DFT results

[HSE06 on r2SCAN geometries] amorphous InGaZnO4, O atom (bonded to 2 Ga and 1 Zn; 3.25 Å from the defect) at an O vacancy (charge 0; the missing O was bonded to 1 Ga and 2 Zn; nearest metals Zn at 1.6 Å, Ga at 1.7 Å, Zn at 1.8 Å, Zn at 2.7 Å and Zn at 3.3 Å) (remark: such values missed their lab check; a learned potential made the glass): quadrupole coupling C_Q of ¹⁷O = 5.31 MHz